Computed values

- CuAlTe2(110)/AlInAs2(100) [zincblende (110)] interface: HSE06 (remark: not checked against measurements) band offset VBM(film) − VBM(substrate) 0.19 eV, band offset CBM(film) − CBM(substrate) 0.89 eV
- KNdS2(10-14)/As2Se3(010) interface: r2SCAN+rVV10 with HSE06 band edges (remark: 4f levels left out) band offset VBM(film) − VBM(substrate) -0.19 eV, band offset CBM(film) − CBM(substrate) 0.92 eV
- AlSb(110) with a PtCoO2(01-12) overlayer: r2SCAN+rVV10 shortest film–substrate distance 1.83 Å, interfacial dipole shift 0.71 eV
- CoSi2 on Si(111), with segregated F: r2SCAN interface energy E_int -0.38 J/m2